First-principles data

With r2SCAN with independent particles and r2SCAN's gap, at 589 nm, we obtain for potassium hexafluorocobaltate(III) (K3CoF6) in #225 (gap: own, wavelength: 589, thickness: 500) a refractive index at 589 nm, if that lies below the direct gap of 1.55 and a birefringence at 589 nm, if that lies below the direct gap of 0.000.